DFT results

Within PBEsol, 2H-SiC (P63mc) is found to have a calculated smallest direct gap of 3.838 eV. Experimentally, SiC (cubic, F-43m) has a smallest direct gap of 6.0 eV (300 K).
Sn4ZrS8Se2 (P3m1) was studied in optB88-vdW, where its calculated band gap equals 0.59 eV.